Calculated properties

| Formula | Symmetry | Functional | Remark | ω<sub>max</sub>(Γ) [cm^-1] |
|---|---|---|---|---|
| ZrRhAl | P-62m, hexagonal | HSE06 | without LO-TO splitting | 341 |
| Sc5Ag4Zn | P4/mmm | PBEsol | without LO-TO splitting | 222 |
| Ag<sub>2</sub>CdSiSe<sub>4</sub> | I-42m, tetragonal | PET-MAD-S 1.6 (machine-learned potential) | without LO-TO splitting | 399 |
| C<sub>28</sub>H<sub>30</sub>O<sub>2</sub>S<sub>2</sub> | P-1, triclinic | HSE06+D3(BJ) | doubtful: the cell isn't fully relaxed; without LO-TO splitting | 3227 |